First-principles data

Crystal & Symmetry & Functional & Average distance from Hf to its 7 nearest neighbors [Å] \\
\hline
Hf3ZrSe8 & P1 & r²SCAN & 2.739 \\